According to r²SCAN+rVV10, FePd(101) with a VIr3(111) overlayer has a work of separation of 4.77 J/m², a shortest distance across of 2.61 Å and a contact potential of 0.779 eV.

At the r²SCAN+rVV10 level, monoclinic BiVO4(010) with a CaZnF4(001) overlayer shows a work of separation of 1.30 J/m², a shortest distance across of 2.43 Å and an interface dipole of -0.275 eV.

At the r²SCAN+rVV10 level, I-42m Cu2ZnGeS4(001) on P4/nmm SnO(001) shows a work of separation of 0.629 J/m², a shortest distance across of 2.67 Å and an interface dipole of 0.727 eV.

According to r²SCAN+rVV10, cubic TaN(100) with a PtAl(100) overlayer has a work of separation of 2.08 J/m², a shortest distance across of 2.63 Å and a contact potential of 1.39 eV.

At the r²SCAN+rVV10 level, P63/mmc Nb4AlC3(0001) on P-4m2 AlGaAs2(100) [zincblende (110)] (remark: this method failed a lab check: work of separation) shows a work of separation of 2.84 J/m².

According to r²SCAN+rVV10, the Sn(100)/β-gallia-structured Ga2O3(100) interface (remark: this method failed a lab check: a work of adhesion's change between two substrates) has a work of separation of 0.410 J/m², a work of adhesion (at most twice the metal's surface energy) of 0.414 J/m² and a contact angle of 108 degrees.

According to r²SCAN+rVV10, Ge3N4(10-10) with an InN(11-20) overlayer has a work of separation of 1.96 J/m², a shortest distance across of 1.82 Å and an interface dipole of -0.944 eV.

At the r²SCAN+rVV10 level, Nb3Te(111) with a SiTe2(0001) overlayer shows a work of separation of 2.67 J/m², a shortest distance across of 2.81 Å and a contact potential of 1.19 eV.

At the r²SCAN+rVV10 level, Pm-3m NbIr3(100) on Pm-3m TmAu(100) shows a work of separation of 4.75 J/m², a shortest distance across of 2.49 Å and a contact potential of 1.39 eV.

At the r²SCAN+rVV10 level, Fm-3m BaO(100) on I4/mmm Bi2O2Se(112) shows a work of separation of 0.788 J/m², a shortest distance across of 2.18 Å and an interface dipole of -1.95 eV.

At the r²SCAN+rVV10 level, BaBiO3(10-1) with a BiInO3(010) overlayer shows a work of separation of 1.50 J/m², a shortest distance across of 2.16 Å and an interface dipole of 0.721 eV.

At the r²SCAN+rVV10 level, RbTbSe2(10-14) with an AcH2(110) overlayer, coincidence cell 2 (remark: this method failed a lab check: work of separation) shows a work of separation of 0.814 J/m².

According to r²SCAN+rVV10, P63mc CdS(11-20) on I4/mmm Ba4Sb2O(101) has a work of separation of 0.901 J/m², a shortest distance across of 2.16 Å and an interface dipole of 2.28 eV.

At the r²SCAN+rVV10 level, BaB2Se6(001) with a TaSb2(001) overlayer (remark: this method failed a lab check: work of separation) shows a work of separation of 1.81 J/m².

According to r²SCAN+rVV10, Pnma PtSi(100) on I-4 Cu2ZnSnSe4(100) (remark: this method failed a lab check: work of separation) has a work of separation of 1.52 J/m².

At the r²SCAN+rVV10 level, KBr(100) with a Ca2ZnN2(001) overlayer shows a work of separation of 0.302 J/m², a shortest distance across of 3.02 Å and an interface dipole of 0.223 eV.